First-principles data

PBEsol gives the Pt-Bi compound PtBi2 [P31m, trigonal] ((0001) biaxial strain, ε = -1.2%) a density of states N(E) averaged over approximately EF ± 0.2 eV of 0.407 states/eV per atom.

LAK predicts that chromium titanium silicide (Cr3TiSi4) [R3, rhombohedral] has a density of states N(E) averaged over approximately EF ± 0.2 eV of 0.480 states/eV per atom.

LDA predicts that Ga2AsSb [Pmm2, orthorhombic] (at the lattice parameters of Al2AsSb) has a density of states N(E) averaged over approximately EF ± 0.2 eV of 0.372 states/eV per atom.

PW91 gives cubic Nb3Sn a density of states N(E) averaged over approximately EF ± 0.2 eV of 1.447 states/eV per atom.

r2SCAN gives PtCu3 [C2/m] a density of states N(E) averaged over approximately EF ± 0.2 eV of 0.337 states/eV per atom and a mean Fermi velocity ⟨vF⟩ of 7.187 10⁵ m/s.

PBEsol gives lanthanum silicide (LaSi) [Cmcm, orthorhombic] a density of states N(E) averaged over approximately EF ± 0.2 eV of 0.844 states/eV per atom and a mean Fermi velocity ⟨vF⟩ of 3.291 10⁵ m/s.

PBE gives the Ru-Fe compound RuFe [Pm-3m, cubic] a density of states N(E) averaged over approximately EF ± 0.2 eV of 1.423 states/eV per atom, a mean Fermi velocity ⟨vF⟩ of 3.600 10⁵ m/s, a spin polarisation near the Fermi level of -11.17 %, a largest on-site spin moment of 2.492 μ_B and an energy per atom referenced to the Cmmm structure of -80.45 meV per atom.

PBE predicts that tungsten hafnium telluride (WHfTe4) [P3m1, trigonal] has a density of states N(E) averaged over approximately EF ± 0.2 eV of 0.311 states/eV per atom.

Experiment gives MnAl (τ, P4/mmm) an ordered moment of 1.94 μB (for Mn). LDA gives L10 MnAl a density of states N(E) averaged over approximately EF ± 0.2 eV of 0.585 states/eV per atom, a mean Fermi velocity ⟨vF⟩ of 4.471 10⁵ m/s, a spin polarisation near the Fermi level of -39.95 % and a largest on-site spin moment of 2.064 μ_B.

PBE predicts that the Ca-Pt-Zn-Ga compound CaPtZnGa [R3m, rhombohedral] has a density of states N(E) averaged over approximately EF ± 0.2 eV of 0.491 states/eV per atom and a mean Fermi velocity ⟨vF⟩ of 5.651 10⁵ m/s.

LDA gives TiHfCN [R3m, rhombohedral] a density of states N(E) averaged over approximately EF ± 0.2 eV of 0.311 states/eV per atom and a mean Fermi velocity ⟨vF⟩ of 6.368 10⁵ m/s.

LDA gives TiTaO4 [Cmmm] (+0.5% biaxial strain in the (100) plane) a density of states N(E) averaged over approximately EF ± 0.2 eV of 0.628 states/eV per atom and a largest on-site spin moment of 0.003 μ_B.